Compound & Space group & Case & Theory & Substitutional energy [eV] \\
\hline
stannite-type copper zinc tin sulfide & - & As$_{\mathrm{Cu}}$ defect, 1/10 substitution & PET-OMat-S+D3(BJ) (machine-learned potential) & 2.61 \\
Sr$_5$Cu$_3$ & Fmmm, No. 69 & Pd$_{\mathrm{Cu}}$ defect (8-fold site), 1/12 substitution & DFT-PBEsol & -1.29 \\